W(110), with half a layer of O in threefold hollows (2×1) versus amorphous SiO2 with 4.1 OH per nm², initial uptake of HfCl4 with no inhibitor, precursor at 10 Pa
functional: transition-state theory on optB88-vdW//r²SCAN+rVV10 (no better than guessing on published processes)
remark: r2SCAN+rVV10 missed its lab check on sticking probabilities; first steps on ideal surfaces, not a film's selectivity; one patch of a glass that a learned potential made; the slab has a lower form; this approach missed its lab check on selectivity; uptake on O-covered W may be too high
log10 of the uptake rate on O-covered W over that on SiO2 (150 °C): 0.0
log10 of the uptake rate on O-covered W over that on SiO2 (250 °C): -0.4